Simulation summary

additional nickel atom in the amorphous HfAl2O5 matrix, charge +1, mean over cells' lowest sites; r²SCAN (remark: a learned potential made the glass); Bader charge of Ni 0.73 e; net spin moment 1 μB